Ag1 Cu1 Si1 Sr1 (R3m) | PET-MAD-S 1.6 (machine-learned potential) | G_VRH: 29.78 GPa | E_VRH: 76.20 GPa | elastic stiffness c11: 124.9 GPa | elastic stiffness c12: 44.86 GPa | elastic stiffness c13: 31.15 GPa | elastic stiffness c33: 75.01 GPa
Cs2ZnCdCl3Br3 (P3m1) | PET-OMAD-S (machine-learned potential) | G_VRH: 5.03 GPa | E_VRH: 13.44 GPa | ω_max(Γ) of the simulation cell: 244.8 cm-1 | energy relative to the composition-weighted average of Cs2Cd2Cl3Br3 and Cs2Zn2Cl3Br3 in their P-6m2 forms: 3.240 meV per atom
Ge1 Si4 Sn3 (R3m) | MACE-MPA-0 (machine-learned potential) | G_VRH: 27.19 GPa | E_VRH: 72.13 GPa | elastic stiffness c11: 106.6 GPa | elastic stiffness c12: 50.63 GPa | elastic stiffness c13: 47.38 GPa | elastic stiffness c33: 119.8 GPa
BaSrBi (Imm2) | PET-MAD-S 1.6+D3(BJ) (machine-learned potential) | G_VRH: 18.51 GPa | E_VRH: 44.72 GPa | Poisson's ratio (Hill): 0.208 | polycrystalline longitudinal elastic wave velocity vl: 2.926 km s⁻¹ | polycrystalline transverse sound velocity: 1.777 km s⁻¹ | θD from the mean sound velocity: 169.6 K
Ca2 Cl1 Sb1 (P3m1) | PET-MAD-S 1.6 (machine-learned potential) | G_VRH: 6.57 GPa | E_VRH: 18.33 GPa | elastic stiffness c11: 46.41 GPa | elastic stiffness c12: 19.30 GPa | elastic stiffness c13: 20.02 GPa | elastic stiffness c33: 48.89 GPa
Cd2MgZnS2Se2 (Fmm2) | PET-OMat-S (machine-learned potential) | G_VRH: 19.59 GPa | E_VRH: 52.19 GPa | ω_max(Γ) of the simulation cell: 302.1 cm-1 | energy relative to the composition-weighted average of CdZnSSe and CdMgSSe in their Pmm2 forms: 0.692 meV per atom | Poisson's ratio (Hill): 0.332 | polycrystalline longitudinal elastic wave velocity vl: 4.230 km s⁻¹
Mg1 O5 Zn4 (R3m) | MACE-MPA-0+D3(BJ) (machine-learned potential) | G_VRH: 41.50 GPa | E_VRH: 113.0 GPa | elastic stiffness c11: 211.5 GPa | elastic stiffness c12: 107.1 GPa | elastic stiffness c13: 90.14 GPa | elastic stiffness c33: 222.7 GPa
Ba1 Br1 Sb1 (Fdd2) | DFT-PBEsol (remark: doubtful) | G_VRH: 6.22 GPa | E_VRH: 17.36 GPa | Poisson's ratio (Hill): 0.395 | polycrystalline longitudinal elastic wave velocity vl: 2.682 km s⁻¹ | polycrystalline transverse sound velocity: 1.119 km s⁻¹ | θD from the mean sound velocity: 112.3 K
Cd3ZnSeS3 (Pmm2) | DFT-PBE | G_VRH: 19.51 GPa | E_VRH: 52.25 GPa | energy relative to the composition-weighted average of Cd3ZnSe4 and Cd3ZnS4 in their Pmm2 forms: 1.406 meV per atom
Cd2 S3 Te2 Zn3 (R3m) | DFT-PBE (remark: doubtful) | G_VRH: 16.07 GPa | E_VRH: 43.42 GPa | elastic stiffness c11: 65.89 GPa | elastic stiffness c12: 43.69 GPa | elastic stiffness c13: 31.14 GPa | elastic stiffness c33: 96.35 GPa
Co1 Ge1 Ni3 Si3 (Pm) | PET-OMat-S (machine-learned potential) | G_VRH: 66.78 GPa | E_VRH: 176.4 GPa | ω_max(Γ) of the simulation cell: 401.0 cm-1 | Poisson's ratio (Hill): 0.321 | polycrystalline longitudinal elastic wave velocity vl: 6.208 km s⁻¹ | polycrystalline transverse sound velocity: 3.190 km s⁻¹
Ag1 Zn7 (P-6m2) | PET-OMAD-S (machine-learned potential) | G_VRH: 38.67 GPa | E_VRH: 103.1 GPa | ω_max(Γ) of the simulation cell: 224.9 cm-1 | Poisson's ratio (Hill): 0.334 | polycrystalline longitudinal elastic wave velocity vl: 4.318 km s⁻¹ | polycrystalline transverse sound velocity: 2.158 km s⁻¹
Al6 Cd2 In1 Sb3 Sr3 (P31m) | PET-OMAD-S (machine-learned potential) | G_VRH: 6.33 GPa | E_VRH: 18.06 GPa | ω_max(Γ) of the simulation cell: 267.8 cm-1
In1 N5 Sc4 (C2/m) | PET-OMAD-S (machine-learned potential) | G_VRH: 130.3 GPa | E_VRH: 319.6 GPa | Poisson's ratio (Hill): 0.227 | polycrystalline longitudinal elastic wave velocity vl: 8.338 km s⁻¹ | polycrystalline transverse sound velocity: 4.957 km s⁻¹ | θD from the mean sound velocity: 725.6 K
In1 Li2 O4 Sc1 (I-4m2) | SevenNet-0 (machine-learned potential) | G_VRH: 53.10 GPa | E_VRH: 134.5 GPa | elastic stiffness c11: 212.6 GPa | elastic stiffness c12: 115.6 GPa | elastic stiffness c13: 69.17 GPa | elastic stiffness c33: 80.45 GPa
Hg4 Se5 Zn1 (R3m) | Stillinger-Weber (force field) | G_VRH: 19.85 GPa | E_VRH: 53.12 GPa | elastic stiffness c11: 87.38 GPa | elastic stiffness c12: 42.71 GPa | elastic stiffness c13: 37.47 GPa | elastic stiffness c33: 82.37 GPa
ScInGaAlS6 (Cm) | PET-MAD-S 1.6 (machine-learned potential) | G_VRH: 19.85 GPa | E_VRH: 50.03 GPa | ω_max(Γ) of the simulation cell: 457.2 cm-1
Al5 In1 P6 (P31m) | PET-OMAD-S (machine-learned potential) | G_VRH: 38.56 GPa | E_VRH: 99.46 GPa | ω_max(Γ) of the simulation cell: 441.1 cm-1 | energy relative to the composition-weighted average of InP and AlP in their P63mc forms: 1.918 meV per atom
Br2 Cl3 K5 (C2/m) | PET-MAD-S 1.6 (machine-learned potential) | G_VRH: 10.51 GPa | E_VRH: 26.12 GPa | Poisson's ratio (Hill): 0.243 | polycrystalline longitudinal elastic wave velocity vl: 3.652 km s⁻¹ | polycrystalline transverse sound velocity: 2.128 km s⁻¹ | θD from the mean sound velocity: 219.0 K
O14 S2 Si4 Sn3 Zr1 (Pm) | MACE-MPA-0 (machine-learned potential) | G_VRH: 36.92 GPa | E_VRH: 96.50 GPa | ω_max(Γ) of the simulation cell: 989.6 cm-1 | energy relative to the composition-weighted average of Zr2Si2SO7 and Sn2Si2SO7 in their Cm forms: -6.092 meV per atom | Poisson's ratio (Hill): 0.307 | polycrystalline longitudinal elastic wave velocity vl: 5.479 km s⁻¹
C1 In2 S1 (P3m1) | PET-MAD-S 1.6+D3(BJ) (machine-learned potential) | G_VRH: 31.70 GPa | E_VRH: 83.48 GPa | elastic stiffness c11: 145.9 GPa | elastic stiffness c12: 54.73 GPa | elastic stiffness c13: 36.86 GPa | elastic stiffness c33: 137.3 GPa
Ge1 S2 Se2 Sn1 (Pm) | PET-OMat-S+D3(BJ) (machine-learned potential) | G_VRH: 18.01 GPa | E_VRH: 46.71 GPa | Poisson's ratio (Hill): 0.297
Os1 P4 Ru1 (P2_1/c) | PET-OMat-S (machine-learned potential) | G_VRH: 130.6 GPa | E_VRH: 320.6 GPa | ω_max(Γ) of the simulation cell: 525.1 cm-1 | energy relative to the composition-weighted average of RuP2 and OsP2 in their Pnnm forms: -1.196 meV per atom | Poisson's ratio (Hill): 0.227 | polycrystalline longitudinal elastic wave velocity vl: 6.918 km s⁻¹
L12 Cu3Ag | EAM (force field) | G_VRH: 48.94 GPa | E_VRH: 132.0 GPa | ΔE_mix vs. Fm-3m Ag and Fm-3m Cu: 95.55 meV per atom | Poisson's ratio (Hill): 0.349 | polycrystalline longitudinal elastic wave velocity vl: 4.752 km s⁻¹ | polycrystalline transverse sound velocity: 2.289 km s⁻¹
Hf1 O8 Si1 Sn2 (Pmmm) | MACE-MPA-0 (machine-learned potential) | G_VRH: 95.83 GPa | E_VRH: 248.0 GPa | ω_max(Γ) of the simulation cell: 837.7 cm-1 | Poisson's ratio (Hill): 0.294 | polycrystalline longitudinal elastic wave velocity vl: 6.923 km s⁻¹ | polycrystalline transverse sound velocity: 3.740 km s⁻¹
TaMoC2 (P-6m2) | MACE-MPA-0 (machine-learned potential) | G_VRH: 113.0 GPa | E_VRH: 306.9 GPa | elastic stiffness c11: 539.5 GPa | elastic stiffness c12: 235.6 GPa | elastic stiffness c13: 260.6 GPa | elastic stiffness c33: 686.9 GPa
MgAg2 (Fd-3m) | EAM (force field) | G_VRH: 27.38 GPa | E_VRH: 73.60 GPa | elastic stiffness c11: 105.9 GPa | elastic stiffness c12: 64.87 GPa | elastic stiffness c44: 33.20 GPa | ω_max(Γ) of the simulation cell: 232.7 cm-1
Pb2 S3 Se1 Sn2 (I4/mmm) | PET-OMAD-S (machine-learned potential) | G_VRH: 24.71 GPa | E_VRH: 64.24 GPa | ω_max(Γ) of the simulation cell: 203.9 cm-1
As2 Ba3 P3 Pd6 Sb1 (Cm) | PET-OMAD-S (machine-learned potential) | G_VRH: 28.22 GPa | E_VRH: 72.98 GPa | ω_max(Γ) of the simulation cell: 291.6 cm-1 | energy relative to the composition-weighted average of BaPd2PAs and BaPd2PSb in their P4mm forms: 5.212 meV per atom
S3 Se1 Sn2 (R-3m) | DFT (r2SCAN) | G_VRH: 28.05 GPa | E_VRH: 69.14 GPa | elastic stiffness c11: 82.37 GPa | elastic stiffness c12: 23.43 GPa | elastic stiffness c13: 20.48 GPa | elastic stiffness c33: 94.69 GPa
Ge1 Ni2 Si1 Ti2 (P2_1/m) | PET-OMat-S (machine-learned potential) | G_VRH: 80.28 GPa | E_VRH: 206.3 GPa | Poisson's ratio (Hill): 0.285 | polycrystalline longitudinal elastic wave velocity vl: 6.462 km s⁻¹ | polycrystalline transverse sound velocity: 3.543 km s⁻¹ | θD from the mean sound velocity: 492.9 K
La2LiAg3 (R-3m) | PET-OMAD-S (machine-learned potential) | G_VRH: 33.45 GPa | E_VRH: 83.13 GPa | ω_max(Γ) of the simulation cell: 318.8 cm-1 | Poisson's ratio (Hill): 0.242 | polycrystalline longitudinal elastic wave velocity vl: 3.589 km s⁻¹ | polycrystalline transverse sound velocity: 2.092 km s⁻¹